- ordered ScAs0.5Sb0.5 (space group No. 166): DFT (r2SCAN) density of states within about 0.2 eV of the Fermi energy 0.152 states/eV per atom, mean Fermi velocity ⟨v_F⟩ 6.665 10⁵ m/s, isotropic shear modulus μ (Hill approximation) 48.58 GPa, Hill-averaged Young's modulus 121.2 GPa, ΔE relative to P63/mmc 10.71 meV/atom, Hill-averaged Poisson ratio 0.247
- ZrV4C4 (space group No. 87): DFT (r2SCAN) density of states within about 0.2 eV of the Fermi energy 0.539 states/eV per atom
- Xe (space group No. 194): rVV10 (remark: doubtful: two programs disagree under rVV10) cell volume per atom 54.4 Å³/atom
- GeC (space group No. 160): hybrid DFT (HSE06) density 5.928 g/cm3, nearest-neighbor distance averaged over all atoms 1.974 angstrom, unit cell dimension a 3.222 angstrom, lattice constant c 221.5 angstrom, average of the 4 shortest interatomic distances from the Ge site 1.975 angstrom
- ZnRb2H4 (space group No. 139): AFQMC E_coh 1.931 eV per atom
- ScGa2B2N5 (space group No. 160): hybrid DFT (HSE06) lowest photon energy hν with α ≥ 10 μm⁻¹ 4.609 eV, optical reflectance for 589 nm light 16.69 %, 589 nm refractive index 2.382, extinction coefficient at 589 nm 0.000, 193 nm refractive index 2.784, extinction coefficient at 193 nm 1.058
- LiBa2RuO6 (space group Fm-3m): DFT (r2SCAN) density 6.085 g/cm3, nearest-neighbor distance averaged over all atoms 2.104 angstrom, unit cell dimension a 8.054 angstrom, average of the 12 shortest interatomic distances from the Ba site 2.851 angstrom
- wurtzite ZnS: GW (G₀W₀@PBE) computed energy gap 3.38 eV [experiment: band gap = 3.91 eV (2H, 2 K, gap at Gamma)]
- Co4LaCaGe4 (space group No. 123): PET-OMat-S (machine-learned potential) cell volume per atom 16.9 Å³/atom
- BeLi2SiTe4 (space group No. 1): hybrid DFT (HSE06) computed energy gap 1.20 eV
- HgPtF6 (space group No. 148), under uniaxial strain of -1.6% in the [0001] direction: MS0 computed lowest direct bandgap 2.037 eV
- CuZn3O4 (space group No. 215): DFT (PBEsol) cell volume per atom 11.7 Å³/atom
- orthorhombic SiSe2, +3% (001) biaxial strain: MACE-MPA-0+D3(BJ) (machine-learned potential) E(ε) − E(0) 5.065 meV/atom, average in-plane stress (σ_xx + σ_yy)/2 (tensile > 0) 0.836 GPa
- V6ZrHfGe4 (space group No. 38), keeping the HfZrTi6Ge4 lattice: DFT (PBEsol) computed energy gap 0.00 eV
- CrCa2P3 (space group No. 2): DFT (PBEsol) Debye temperature from elastic constants 379.7 K
- SrCd2As2 (space group P-3m1), -0.8% uniaxial strain along [0001]: TPSS E(ε) − E(0) 0.355 meV/atom, uniaxial stress (+ tensile, − compressive) -0.533 GPa
- InBiTe3 (space group No. 160): PET-OMat-S+D3(BJ) (machine-learned potential) cell volume per atom 31.7 Å³/atom
- Fr4MgP2 (space group R-3m): DFT (r2SCAN) effective mass of electrons 0.21 m0
- Al2PtRu2IrMn2 (space group No. 115): DFT-LDA (remark: doubtful: it includes the strain energy of another functional's geometry) heat of formation -0.43 eV per atom
- Co4SrBaC4 (space group No. 97): hybrid DFT (HSE06) heat of formation 0.45 eV per atom
- Cu3IrTa4 (space group No. 47), under uniaxial strain of +0.75% in the [010] direction: hybrid DFT (HSE06) computed energy gap 0.00 eV
- In5Ag (space group No. 140), external pressure of 3 GPa: r2SCAN+D3(BJ) computed energy gap 0.00 eV
- Sn2OF2 (space group P42/nmc): DFT (PBEsol) unit cell dimension a 7.815 angstrom, lattice constant c 5.517 angstrom, density 5.745 g/cm3, nearest-neighbor distance averaged over all atoms 2.253 angstrom [experiment: Sn2OF2 (C2/m): density = 5.11 g/cm³ (single crystal, measured density)]
- PdPtRu6 (space group No. 225): DFT (r2SCAN) cell volume per atom 13.9 Å³/atom